Computed values

r2SCAN+rVV10 run on TiO2 (rutile), (110) film at -2% biaxial strain, space group Imma, the ideal rutile cell's axes a ≤ b (remark: not checked against measurements) finished: a-axis length = 4.567 angstrom, unit-cell dimension b = 4.567 angstrom, unit cell parameter c = 2.892 angstrom, formula unit volume V_fu = 30.13 Å^3, largest absolute difference between a cell angle and 90° = 1.9 degrees
DD-PBE0 run on Cl occupying the oxygen site in amorphous 5:1:6 In-Ga-Zn oxide, E_F at the CBM, chemical potentials referenced to ½Cl2 and ½O2 (remark: a learned potential made the glass; not checked against measurements; the sites that gave a value needn't be typical; some sites trap no further electrons; some of its traps are shallow in r2SCAN, and may ionise in a larger cell) finished: site-to-site standard deviation of the formation energy in charge state -1 = 0.66 eV
r2SCAN+rVV10//rev-vdW-DF2 run on reaction Ru(acac)3* → Ru(acac)2* + acac* on Ru(0001) precovered with 1.3 acac per nm², 1.59 nm² cell, acac: acetylacetonate (remark: the same calculation in rev-vdW-DF2 missed its lab check on clean surfaces' barriers; the barrier may be too high, as the path starts above the reactants' lowest state; DFT didn't follow the whole path) finished: energy barrier for the surface reaction from the adsorbed initial state = 0.82 eV
harmonic transition-state theory on RPBE//rev-vdW-DF2 run on reaction Mo(PhEt)2* → Mo(cyclo[C(CHCH3)CHCHCHCHCH])(PhEt)* + H* on Mo(110) precovered with 4.6 NH per nm², 1.75 nm² cell, PhEt: ethylbenzene (remark: any barrier to entering the layer is left out; may be too fast, as any rise to the separated fragments isn't counted) finished: base-10 logarithm of the reaction probability per incident gas molecule at 300 °C, if not blocked by the layer = -17.8
RPBE on rescaled r2SCAN geometries run on Ag (Fm-3m, #225), self-supporting film (orientation (111), thickness 1.9 nm), number of atomic layers N = 8 (remark: not checked against measurements) finished: excess energy with respect to bulk at 0 K = 0.066 eV/atom, excess energy per unit nominal surface area at 0 K = 0.55 J/m^2
transition-state theory on rev-vdW-DF2//r2SCAN+rVV10 run on a-Si3N4 slab terminated by NH2 (4.3 nm⁻²) and NH (4.3 nm⁻²), reaction [C2H3O2]* + Ti(NMe2)4 → NMe2* + [C2H3O2]Ti(NMe2)3 (Ti(NMe2)4 = tetrakis(dimethylamido)titanium) at a full inhibitor layer of acetic acid (bound by AcOH + NH2* → C2H3O2* + NH3; 4.3 per nm²), less one molecule per cell,, 1.16 nm² periodic slab, gas held at 10 Pa (remark: not checked against measurements; its edge-sharing tetrahedra may be unusually reactive; one patch of a glass that a learned potential made; the slab has a lower form; with estimated vibrations) finished: log10 of the site-normalized net reaction rate in s⁻¹ at 150 °C, with competing channels neglected = -30.6, log10 of the site-normalized net reaction rate in s⁻¹ at 250 °C, with competing channels neglected = -25.5, log10 of the site-normalized net reaction rate in s⁻¹ at 350 °C, with competing channels neglected = -22.1
rev-vdW-DF2//r2SCAN+rVV10 run on Si(100)-(2×1), with one H on each dimer atom, etch step (*Si)2(*SiH)SnF + HF(g) + H2O(g) → (*Si)2SnF2 + *SiH2 + H2O(g) (HF breaking the Sn-Si dimer bond, with H2O as the proton's relay; Sn in place of the reacting Si atom), 1.18 nm² cell (remark: not checked against measurements) finished: combined adsorption energy E_ads of both molecules in the pre-reaction complex (negative if favourable) = -1.02 eV, reaction energy from separated reactants to separated products = -0.49 eV, reaction energy from separated reactants to adsorbed products = -0.87 eV, energy required to desorb the volatile reaction product = 0.38 eV
LC-ωPBE-D3(BJ)/SMD//B3LYP-D4 run on breaking of the silicon-silicon bond in Si(SiH3)2(OH)-SiH3 (a molecular model of silicon) by liquid water, microsolvated by 6 additional waters, in pure water, associative channel, not the lowest located (remark: this method missed its lab check) finished: ΔG‡ at 25 °C (maximum rise in G from the reactants or any prior minimum) = 117.4 kJ/mol